First-principles data

compound & method & remark & result \\
\hline
amorphous Al81Y19 oxynitride with 21% N & r2SCAN with HSE06's shift & a learned potential made the glass & computed Tauc optical gap 4.74 eV; n(633 nm) 1.844 \\
amorphous Hf50Ti30Sr20 oxide & r2SCAN with HSE06's shift & a learned potential made the glass & computed Tauc optical gap 4.51 eV; n(633 nm) 2.104 \\
a-GeNbTiTeOx (Ge:Nb:Ti:Te = 33:26:22:19) & r2SCAN with HSE06's shift & a learned potential made the glass & computed Tauc optical gap 4.09 eV; n(633 nm) 2.081 \\
a-Ge–Sb–Te–Se (20 at.% Ge, 15 at.% Sb, 37 at.% Te and 28 at.% Se) & r2SCAN with HSE06's shift & a learned potential made the glass; this method failed a lab check: Tauc gap, between like materials & computed Tauc optical gap 0.863 eV \\
a-Ge–Sb–Te–Se (44 at.% Ge, 14 at.% Sb, 31 at.% Te and 11 at.% Se) & r2SCAN with HSE06's shift & a learned potential made the glass; this method failed a lab check: Tauc gap, between like materials & computed Tauc optical gap 0.365 eV \\
a-In–Ge–Si–Te (12 at.% In, 17 at.% Ge, 35 at.% Si and 36 at.% Te) & r2SCAN with HSE06's shift & a learned potential made the glass; this method failed a lab check: Tauc gap, between like materials & computed Tauc optical gap 0.567 eV \\
amorphous Ge21Si21Se31Te27 & r2SCAN with HSE06's shift & a learned potential made the glass; this method failed a lab check: Tauc gap, between like materials & computed Tauc optical gap 1.21 eV \\
a-HfSiYOx (Hf:Si:Y = 59:23:18) & r2SCAN with HSE06's shift & a learned potential made the glass & computed Tauc optical gap 5.74 eV; n(633 nm) 1.931 \\
a-Al-La-O-N (cation ratio Al:La = 73:27, N/(N+O) = 0.47) & r2SCAN with HSE06's shift & a learned potential made the glass & computed Tauc optical gap 3.98 eV; n(633 nm) 2.045 \\
amorphous aluminum zirconium titanium oxide (Zr/(Al+Zr+Ti) = 0.19, Ti/(Al+Zr+Ti) = 0.05) & r2SCAN with HSE06's shift & a learned potential made the glass & computed Tauc optical gap 4.39 eV; n(633 nm) 1.832 \\
a-SnGaAlOx (Sn:Ga:Al = 62:28:10) & r2SCAN with HSE06's shift & a learned potential made the glass & computed Tauc optical gap 2.47 eV; n(633 nm) 2.011 \\
a-La-Al-Hf-O-N (cation ratio La:Al:Hf = 55:31:14, N/(N+O) = 0.32) & r2SCAN with HSE06's shift & a learned potential made the glass & computed Tauc optical gap 3.54 eV; n(633 nm) 2.180 \\
a-Ge–Sb–Te (18 at.% Ge, 19 at.% Sb and 63 at.% Te) & r2SCAN with HSE06's shift & a learned potential made the glass; this method failed a lab check: Tauc gap, between like materials & computed Tauc optical gap 0.526 eV \\
a-ZrSrOx (Zr:Sr = 61:39) & r2SCAN with HSE06's shift & a learned potential made the glass & computed Tauc optical gap 5.29 eV; n(633 nm) 1.990 \\
amorphous Ge9Se61Te30 & r2SCAN with HSE06's shift & a learned potential made the glass; this method failed a lab check: Tauc gap, between like materials & computed Tauc optical gap 0.974 eV \\
amorphous Si57B43 oxynitride with 34% N & r2SCAN with HSE06's shift & a learned potential made the glass & computed Tauc optical gap 5.18 eV; n(633 nm) 1.641 \\